Computed values

Crystal & Symmetry & System & Method & Remark & Substitution energy E$_{sub}$ [eV] \\
\hline
BiSnAg$_4$ & F-43m, #216 & Sb on the Bi site, 1 in 4 & r²SCAN+SOC & doubtful: it includes the strain energy of another functional's geometry & 0.10 \\
Cu$_2$Zr$_2$P$_3$ & P-1, #2 & As on the P site (next to 4 Cu and 3 Zr), 1 in 12 & HSE06 hybrid DFT & - & 0.53 \\
L12 Co$_3$V & - & Nb on the Co site, 1 in 24 & HSE06 hybrid DFT & - & 0.69 \\
ordered Sn$_{0.25}$Ge$_{0.75}$ & I-42d, #122 & Sb on the Sn site, 1 in 8 & vdW-DF-C09 & doubtful: it includes the strain energy of another functional's geometry & 0.54 \\
Pd$_9$Y$_2$La & P4/mmm, #123 & Ni on the Pd site (site 2 of 4), 1 in 18 & r²SCAN+rVV10 & - & 1.17 \\
Sc2InAl3N6 & Pmm2 & Hg substituting for Al (site 3 of 3), 1 in 12 & PET-OMat-S+D3(BJ) (machine-learned potential) & - & 7.11 \\
CdSnSCl2 & Cmcm & Se substituting for Cl, 1 in 12 & MACE-MPA-0 (machine-learned potential) & doubtful: it includes the strain energy of another functional's geometry & 1.40 \\
VTi$_2$CN$_2$ & I4mm, #107 & B on the C site, 1 in 5 & r2SCAN meta-GGA & - & 1.02 \\
AlRhCl$_6$ & - & Ni on the Rh site in a sheet, 1 in 4 & HSE06 hybrid DFT & doubtful: it includes the strain energy of another functional's geometry & 0.83 \\
ordered ZnS$_{0.75}$Se$_{0.25}$ & Pmc2$_1$, #26 & Ga on the Zn site (site 2 of 4), 1 in 16 & DFT-LDA & doubtful: it includes the strain energy of another functional's geometry & 1.37 \\
Al$_3$Zn$_3$Ta$_2$ & Pmmm, #47 & Ag on the Zn site (next to 4 Al, 4 Ta and 4 Zn), 1 in 12 & rev-vdW-DF2 & doubtful: it includes the strain energy of another functional's geometry & 0.17 \\
Pd$_4$Zr$_3$ & R-3, #148 & Pt on the Pd site (site 2 of 3), 1 in 16 & HSE06 hybrid DFT & - & -0.61 \\
PdIrLaAs$_2$ & P4/nmm, #129 & Pb on the As site (5-fold site), 1 in 16 & optB88-vdW & doubtful: it includes the strain energy of another functional's geometry & 1.34 \\
SnSb$_2$Te$_4$ & R-3m, #166 & Au on the Sn site, 1 in 4 & TPSS & doubtful: it includes the strain energy of another functional's geometry & 1.18 \\
Co$_8$Ta$_3$Ti & P-4m2, #115 & Sn on the Ta site (next to 12 Co and 4 Ta), 1 in 6 & PET-OMat-S (machine-learned potential) & - & 0.70 \\
AlGa$_5$Sb$_6$ & Pmm2, #25 & Zn on the Ga site (site 2 of 3), 1 in 10 & DFT (PBEsol) & - & 0.38 \\